Calculated properties

Compound & Case & Method & Remark & Mean energy of the minority-spin Cu d level in the valence band (above the valence band edge) [eV] & Bottom of the minority-spin Cu d level in the valence band (above the valence band edge) [eV] & Top of the minority-spin Cu d level in the valence band (above the valence band edge) [eV] & Filling of the minority-spin Cu d level in the valence band [%] & Share on Cu of the minority-spin Cu d level in the valence band [%] \\
\hline
ZnTe (F-43m) with Cu replacing 3.12% of the Zn atoms (5.6×10²⁰ cm⁻³) & periodic impurity array (q = 0), undoped r2SCAN+rVV10 latt. params., w/o SOC & TASK on r²SCAN geometries & not checked against measurements & -0.31 & -0.63 & -0.170 & 97 & 36 \\